1. TiN(111) bearing a full monolayer of O on the next N sites, one third of them capped with H, vs. amorphous SiO2 at 4.1 OH/nm², initial uptake of tetrakis(dimethylamido)molybdenum with no inhibitor, precursor at 10 Pa: transition-state theory on optB88-vdW//r2SCAN+rVV10 (no better than guessing on published processes) (remark: r2SCAN+rVV10 missed its lab check on sticking probabilities; first steps on ideal surfaces, not a film's selectivity; one patch of a glass that a learned potential made; the slab has a lower form; this approach missed its lab check on selectivity; uptake on SiO2 may be too high; uptake on oxidised TiN is rough) log10 of the uptake rate ratio, surface-oxidized TiN versus SiO2, 150 °C 0.0, log10 of the uptake rate ratio, surface-oxidized TiN versus SiO2, 250 °C 0.0, log10 of the uptake rate ratio, surface-oxidized TiN versus SiO2, 350 °C 0.0